Within HSE06, MgScPdNi (F-43m) is found to have a density of states N(E) averaged over approximately E_F ± 0.2 eV of 0.461 states/eV per atom and an average Fermi velocity of 7.561 10⁵ m/s.
HgTe (P-3m1) was studied in LDA, where its density of states N(E) averaged over approximately E_F ± 0.2 eV equals 0.118 states/eV per atom, its C11 equals 53.89 GPa, its C12 equals 28.61 GPa, its C13 equals 29.05 GPa, its C33 equals 83.49 GPa and its C44 equals -1.07 GPa.
ordered Cs1.5Rb1.5Bi (P3m1) (+1.6% biaxial strain in the (0001) plane) was studied in vdW-DF2, where its density of states N(E) averaged over approximately E_F ± 0.2 eV equals 0.795 states/eV per atom.
Mg2Y3 (P4/mmm) (at 6 GPa) was studied in r²SCAN, where its density of states N(E) averaged over approximately E_F ± 0.2 eV equals 1.172 states/eV per atom.
TaPd6Zn (P4/mmm) (at 12 GPa) was studied in HSE12s (remark: doubtful), where its density of states N(E) averaged over approximately E_F ± 0.2 eV equals 0.198 states/eV per atom.
Within r²SCAN, LaLuAsBi (R3m) is found to have a density of states N(E) averaged over approximately E_F ± 0.2 eV of 0.122 states/eV per atom.
Within BEEF-vdW, Zr2Ru3IrSi2Ge (Amm2) is found to have a density of states N(E) averaged over approximately E_F ± 0.2 eV of 0.542 states/eV per atom.
Sc5Ta4S (I4/mmm) was studied in r2SCAN+SOC (remark: doubtful), where its density of states N(E) averaged over approximately E_F ± 0.2 eV equals 0.798 states/eV per atom.